Within GGA-PBEsol, C_i at the fcc Rh asymmetric Σ75 (3 -4 0)/(2 -11 10) GB (52.2° misorientation) (site at rank 2 of 141 in descending stability according to a machine-learned interatomic potential, solute atoms per area 0.92 nm⁻²) (remark: not checked against measurements) is found to have a segregation energy relative to the most stable bulk Rh site (negative = bound) of -0.69 eV.